Crystal & Symmetry & Method & Result \\
\hline
Au3 In1 Sb1 & Cmcm & DFT (r2SCAN) & nearest neighbours (Au–Sb) 2.67 Å; nearest neighbours (Au–In) 2.81 Å \\
Cr1 F4 Mg1 & C2/c & r²SCAN+U & mean Bader charge (Mg) 1.80 e; mean Bader charge (Cr) 1.60 e; mean Bader charge (F) -0.85 e \\
W1 Zn6 & Fm3̄m & DFT (r2SCAN) & site moments (W) 0.13 μB \\
Sc2 Te1 Y1 & Cmcm & r²SCAN+rVV10 & states at Fermi level with spin-orbit coupling 0.77 per eV per atom \\
Fe5 Mn5 Si6 & Amm2 & DFT (r2SCAN) & electrons per atom (filled shells, Mn 3d) 6.0; band centre from the Fermi level (filled shells, Mn 3d) -2.51 eV; electrons per atom (filled shells, Fe 3d) 6.8; band centre from the Fermi level (filled shells, Fe 3d) -2.81 eV; electrons per atom (filled shells, Si 3p) 3.1; band centre from the Fermi level (filled shells, Si 3p) -4.57 eV \\
Rb2PbO3 & Cmc21 & DFT (r2SCAN) & formation energy -1.35 eV per atom \\
Cd2 Cl3 F1 & C2/m & r²SCAN+rVV10 & hole density of states mass 11 m_e; effective density of valence states at 300 K 9.3e+20 per cm³; distance to the next valence band 0.00 eV \\
K1 La1 S4 V1 & P1̄ & r²SCAN+rVV10 shifted to the HSE06 gap & refractive index at 589 nm (at 37° from a) 2.01; refractive index at 589 nm (at 46° from c) 2.41; refractive index at 589 nm (at 49° from b) 2.88 \\
O5 Ra2 Sc2 & Pbam & DFT (r2SCAN) & electron mass (along c) 0.80 m_e; electron mass (along a) 1.4 m_e; electron mass (along b) 2.2 m_e \\
Ba2 Pd17 & R3̄m & DFT (r2SCAN) & states at the Fermi level per eV per atom of its element (Ba 5d) 0.16; states at the Fermi level per eV per atom of its element (Pd 4d) 1.24 \\
NH4TlCl3 & P1 & r²SCAN+rVV10 & mean Bader basin volume (Tl) 25.1 Å³; mean Bader basin volume (N) 15.6 Å³; mean Bader basin volume (H) 3.0 Å³; mean Bader basin volume (Cl) 32.1 Å³ \\
InF3 & Pm-3m & DFT (r2SCAN) & nearest neighbours (In–F) 2.07 Å \\